Simulation summary

transition-state theory on rev-vdW-DF2 on r2SCAN+rVV10 geometries run on isolated helium atom on freestanding graphene with a one-ring, six-atom nanopore whose 6 rim carbons are replaced by oxygen (remark: not checked against measurements; rough, by a factor of ten or more; no tunnelling) finished: log10 k (through-sheet barrier-crossing rate k in s⁻¹ per opening, from gas at 1 bar, 25 °C) = 7.5, log10 k (through-sheet barrier-crossing rate k in s⁻¹ per opening, from gas at 1 bar, 400 °C) = 7.8
r²SCAN run on rock-salt Al0.75Sc0.25N doped with 4.17 at.% Lu (cation basis), unstressed, disorder represented by a single Al34Sc12Lu2N48 quasirandom cell (remark: the same calculation in r2SCAN+rVV10 missed its lab check) finished: energy difference from the wurtzite phase, E − E_wurtzite = 216.8 meV per formula unit
r2SCAN + SOC run on Al2Pd2La (#129), geometry optimized at the r²SCAN level finished: Fermi velocity averaged over the Fermi surface = 4.66 ×10⁵ m/s
rev-vdW-DF2 run on sublimation of solid Ta2Br10 to gaseous Ta2Br10, molecular solid, C2/m, 3 f.u. per primitive cell (remark: this method missed its lab check on differences between like compounds; this functional's sublimation energies depend on the pseudopotentials) finished: static-lattice sublimation energy = 151.9 kJ mol⁻¹, subl. enthalpy (298 K) = 146.9 kJ mol⁻¹, E(unrelaxed isolated molecule) − E(crystal per molecule) = 152.7 kJ mol⁻¹, single-molecule energy change on optimisation in vacuo from the solid-state geometry = -0.7 kJ mol⁻¹
rev-vdW-DF2//PBE0-D3(BJ) run on the gas-phase reaction Ni(dmap)2 → Ni(dmap) + dmap, dmap: 1-dimethylamino-2-propoxide (remark: not checked against measurements; a ground state's spin is unsure) finished: reaction enthalpy ΔrH at T = 298 K = 413.8 kJ mol⁻¹
r²SCAN run on 4H-silicon carbide (#186), vacancy–F complex (VSi–FC), hexagonal C site plus cubic (k) Si site, M(q = 0) = 1 μ_B, M(q = -1) = 0 μ_B finished: mass-weighted displacement ΔQ between charge states 0 and -1 = 0.66 amu^½ Å, max. atomic displacement, 0/-1 = 0.06 Å
ωB97M-V/SMD//B3LYP-D4 run on the aqueous cleavage of the Ge-Ge bond of Ge(GeH3)2(OH)-GeH3 (a cluster model of germanium) by HF2⁻, 3 further explicit waters, etchant at 1 mol/L, direct path with no adduct (remark: this method missed its lab check; ωB97M-V's barriers for Ge and SiGe are far above those from measured etch rates) finished: electronic part (gas phase) of the Gibbs activation barrier at 25 °C = 18.8 kJ mol⁻¹, continuum solvation component of the Gibbs free energy barrier at 25 °C = 72.3 kJ mol⁻¹, zero-point vibrational energy (ZPVE) contribution to the Gibbs energy of activation at 25 °C = -9.4 kJ mol⁻¹, thermal enthalpy correction to ΔG‡ (excluding ZPE) at 25 °C = 0.7 kJ mol⁻¹, −TΔ‡S (25 °C) = 53.0 kJ mol⁻¹
scalar-relativistic CCSD(T) run on isolated neutral Sc–Ba diatomic system, lowest-energy state found, with respect to the isolated atoms (remark: not checked against measurements) finished: interatomic potential energy U(r) at r = 0.9 Å = 276.5 eV, interatomic potential energy U(r) at r = 1 Å = 187.7 eV, interatomic potential energy U(r) at r = 1.1 Å = 125.9 eV, interatomic potential energy U(r) at r = 1.2 Å = 86.36 eV, interatomic potential energy U(r) at r = 1.3 Å = 60.17 eV, interatomic potential energy U(r) at r = 1.5 Å = 29.99 eV
r²SCAN run on amorphous Ga-Zn oxide (Ga:Zn = 5:1), O atom (bonded to 2 Ga and 1 Zn; 3.23 Å from the defect) at an O vacancy holding one H (charge -1; as H on metal; the missing O was bonded to 3 Ga; nearest metals Ga at 1.5 Å, Ga at 1.7 Å, Ga at 1.9 Å, Ga at 3.3 Å and Ga at 3.5 Å) (remark: not checked against measurements; a learned potential made the glass; metals trap two of the electrons, and in HSE06 such forms are almost never as stable as charge +1; without the cell's charged background, about 0.2 eV higher per unit of positive charge; with the core hole its sign may differ) finished: initial-state contribution to the O 1s binding energy shift from the average over O atoms in the defect-free film = -0.28 eV, initial-state ΔBE(O 1s) vs. the same atom without the defect = -0.38 eV
harmonic transition-state theory on optB88-vdW//rev-vdW-DF2 run on SiH2Cl2* dissociation to SiH2Cl* + Cl* on the NiSi(111) surface exposing both Ni and Si (remark: the same calculation in rev-vdW-DF2 missed its lab check on barriers; the saddle is mainly another motion than the bond's breaking; further bonds break past the saddle) finished: log10 of the rate constant of the forward reaction in s⁻¹ at 200 °C = 7.9, log10 of the rate constant of the forward reaction in s⁻¹ at 300 °C = 8.6, log10 of the rate constant of the forward reaction in s⁻¹ at 400 °C = 9.1, base-10 logarithm of the per-site reverse rate constant in s⁻¹ at 300 °C and unit coverages = -2.5, base-10 logarithm of the reactive sticking coefficient at 300 °C = -3.1
PBEsol + Boltzmann transport run on fcc Rh(111) with an ordered adlayer of one H atom per primitive surface cell, primitive surface cell (remark: the same calculation in r2SCAN missed its lab check; the layer's order was imposed; the layer has no moiré or disorder to scatter from) finished: drift-momentum loss fraction 1 − p on electron scattering (specular = 0) = 0.586, excess resistivity × film thickness per surface, thick-film limit = 3.06 μΩ cm nm
HSE run on wurtzite GaN (P63mc), F on N's site, net spin 0 μB at charge +2 and 1 μB at charge +1 (remark: one charge is never the lowest (negative U); such energies were too low in their lab check) finished: Franck-Condon photoionization energy for electron release from charge +1 = 1.53 eV, classical (Franck-Condon) emission energy for radiative hole capture at charge +1 = 1.68 eV
transition-state theory with Eckart tunneling on r2SCAN-D4//ωB97X-D3(BJ) run on silyl-transfer reaction SiCl4 + Si2H6 → SiH3SiCl3 + SiH3Cl in the gas phase (remark: not checked against measurements) finished: log₁₀[k∞(100 °C)/(cm³ molec⁻¹ s⁻¹)] = -49.6, log₁₀[k∞(200 °C)/(cm³ molec⁻¹ s⁻¹)] = -42.1, log₁₀[k∞(300 °C)/(cm³ molec⁻¹ s⁻¹)] = -37.2, log₁₀[k∞(400 °C)/(cm³ molec⁻¹ s⁻¹)] = -33.7
transition-state theory on RPBE with r2SCAN+rVV10's prefactor run on isolated Cu adatom on Cu(111) with 0.25 ML of Si substituted into the surface layer (remark: not checked against measurements; the added element's arrangement is assumed) finished: single-path hopping rate in the most favourable direction at 25 °C = 1.9e+08 s⁻¹, single-path hopping rate in the most favourable direction at 100 °C = 1.3e+09 s⁻¹, single-path hopping rate in the most favourable direction at 250 °C = 1.1e+10 s⁻¹, single-path hopping rate in the most favourable direction at 400 °C = 3.7e+10 s⁻¹
r2SCAN+rVV10 run on α-cristobalite SiO2(101) surface with 4.9 single silanol groups per nm², band of the skeletal bend at C bonded to Mo and O (mixed with the skeletal bend at Mo bonded to five C and O; the 2nd highest in wavenumber of 4 such; 3 modes per cell) at the reacting site after the step Mo(CO)6 → Mo(CO)5* + CO, computational cell 1.6 nm² in area (remark: not checked against measurements; the product may have lower forms) finished: infrared intensity I⊥ (per cell, field perpendicular to the surface plane) = 0.1 km/mol
CCSD(T)//ωB97X-D3(BJ) run on gas-phase dissociation SnMe2(OMe) → SnMe(OMe) + CH3 (remark: not checked against measurements) finished: ΔE_diss(0 K) = 1.20 eV
r2SCAN-D4//ωB97X-D3(BJ) run on O⁻ formation from gaseous TeOF3 by electron-induced ion-pair dissociation, leaving TeF3⁺ (remark: not checked against measurements) finished: Eth (thermochemical, 0 K) = 10.17 eV
r2SCAN+rVV10 run on Zn-doped polar orthorhombic ZrO2 (Pca2₁) with Zn on 6.25% of cation sites and charge-compensating vacancies on 3.12% of O sites, unstressed, disorder represented by a single Zr30Zn2O62 quasirandom cell finished: average Z*_Born(Zn) = 2.47 e, average Z*_Born(Zr) = 5.32 e, average Z*_Born(O) = -2.65 e
optB88-vdW//rev-vdW-DF2 run on reaction Ti(CH3CH(CH2)CH3)(N(CH3)2)2Cl* + H* → Ti(N(CH3)2)2Cl* + CH3CH(CH3)CH3* on Al-terminated γ-TiAl(110) (remark: this method puts whole depositions too far uphill) finished: reaction energy E_rxn, non-interacting separate adsorbates = -0.53 eV
rev-vdW-DF2 run on Co at the coincidence interface of Ru(0001) with two sheets of graphene, one solute atom per 0.82 nm², matched at 13:16 surface cells, rotated by 13.9°, graphene strained by -1% and -1% (remark: the same calculation in r2SCAN missed its lab check; an idealized interface, with no sites tried inside the graphene) finished: Rice-Wang work-of-separation change ΔW_sep per segregated atom ending up on the exposed graphene (positive if strengthening) = 4.27 eV
RPBE//PBE0-D3(BJ) run on gas-phase reaction CH3CH(CH3)CH3 → CH3C(CH3)CH3 + H (remark: not checked against measurements) finished: reaction enthalpy ΔrH at T = 298 K = 365.3 kJ mol⁻¹
HSE run on carbon (#227), Fe in an interstitial position (Fe_i) finished: shortest Fe–C bond length, q = +2 = 1.74 Å, shortest Fe–C bond length, q = +1 = 1.73 Å, shortest Fe–C bond length, q = 0 = 1.71 Å, shortest Fe–C bond length, q = -1 = 1.69 Å, shortest Fe–C bond length, q = -2 = 1.66 Å
ωB97M-V/C-PCM//B3LYP-D4 run on reaction in water with NH2OH and Ti(OH)3(NHTi(OH)3) as reactants and Ti(OH)3(ONH2) and Ti(OH)3(NH2) as products, pure water as a continuum only, non-dissociated solutes at 1 mol/L (remark: checked against only a few measurements) finished: Gibbs free energy of reaction at 25 °C = -106.1 kJ mol⁻¹
scalar-relativistic r2SCAN run on isolated neutral C–Pd diatomic system, lowest state found, E_int/Vnn, with Vnn the nuclear repulsion energy (remark: not checked against measurements) finished: Coulomb screening function at an internuclear distance of 0.15 Å = 0.343, Coulomb screening function at an internuclear distance of 0.2 Å = 0.270, Coulomb screening function at an internuclear distance of 0.25 Å = 0.212, Coulomb screening function at an internuclear distance of 0.3 Å = 0.167, Coulomb screening function at an internuclear distance of 0.35 Å = 0.132, Coulomb screening function at an internuclear distance of 0.4 Å = 0.106